Computed values

Crystal, System, Method, Remark, Thermochemical threshold energy at 0 K [eV]
polar dissociation of an isolated Rh(CO)(NO) molecule to Rh(CO)⁺ and NO⁻ by electron impact, -, CCSD(T)//ωB97X-D3(BJ), not checked against measurements; some of this molecule's thresholds have a large triples correction, 10.37
gas-phase dissociative ionization e⁻ + [GaH3]2 → GaH3⁺ (as loosely held pieces) + GaH3 + 2 e⁻, -, B2GP-PLYP-D3(BJ)//ωB97X-D3(BJ), not checked against measurements, 11.20
gas-phase dissociative ionization e⁻ + Ru(NMe2) → Ru + NMe2⁺ + 2 e⁻, -, ωB97M-V//ωB97X-D3(BJ), "not checked against measurements; an atom's spin-orbit lowering may be too small; a ground state's spin is unsure; the ion is taken intact, though it has a lower isomer", 11.15
gas-phase ion-pair formation e⁻ + AlH3(thf) → AlH3⁻ + THF⁺ + e⁻, thf: tetrahydrofuran, ωB97M-V//ωB97X-D3(BJ), not checked against measurements, 10.02
gas-phase DEA reaction SnCl(NH2) + e⁻ → Sn(NH2)⁻ + Cl, -, PBE0-D3(BJ)//ωB97X-D3(BJ), not checked against measurements, 3.46
gas-phase dissociative ionization e⁻ + AlH2(vinyl) → AlH2⁺ + C2H3 + 2 e⁻, -, CCSD(T)//ωB97X-D3(BJ), not checked against measurements, 11.00
gas-phase ion-pair formation e⁻ + SiMe2F(NHSiMe3) → SiMe2F⁻ + NHSiMe3⁺ (rearranged) + e⁻, -, B2GP-PLYP-D3(BJ)//ωB97X-D3(BJ), not checked against measurements, 9.67
process ZnF(OH)(g) + e⁻ → Zn(OH)(g) + F⁺(g) + 2e⁻, -, PBE0-D3(BJ)//ωB97X-D3(BJ), not checked against measurements, 22.52
gas-phase ion-pair formation e⁻ + SiH3CH2SiH2Me → SiH3CH2SiHCH3⁺ (rearranged) + H⁻ + e⁻, "parent molecule: 1,3-disilabutane", CCSD(T)//ωB97X-D3(BJ), not checked against measurements, 9.50
the gas-phase dissociative ionization e⁻ + HfHCl3 → HfHCl2 + Cl⁺ + 2 e⁻, -, r2SCAN-D4//ωB97X-D3(BJ), not checked against measurements, 18.45
the gas-phase ion-pair formation e⁻ + ZrCl3(OiPr) → ZrCl2(OiPr)⁺ + Cl⁻ + e⁻, -, r2SCAN-D4//ωB97X-D3(BJ), not checked against measurements, 8.38
gas-phase negative ion formation via e⁻ + AlHF2 → AlF2 + H⁻, -, ωB97M-V//ωB97X-D3(BJ), not checked against measurements, 2.94
"process e⁻ + Zr(OH)4 → Zr(OH)3⁻ + OH (DEA, gas phase)", -, ωB97M-V//ωB97X-D3(BJ), not checked against measurements, 5.16
the gas-phase dissociative electron attachment e⁻ + AuMe(N2) → Au(N2) + CH3⁻, -, PBE0-D3(BJ)//ωB97X-D3(BJ), "not checked against measurements; a ligand is only loosely held, with no true bond", 3.27
electron-impact fragmentation of WCl2Br gas into the cation WCl2⁺ and the atomic anion Br⁻, -, r2SCAN-D4//ωB97X-D3(BJ), not checked against measurements, 8.50
gas-phase dissociative electron attachment e⁻ + Ir(OMe)2 → Ir(OMe)⁻ + OCH3, -, ωB97M-V//ωB97X-D3(BJ), not checked against measurements; a ground state's spin is unsure, 2.18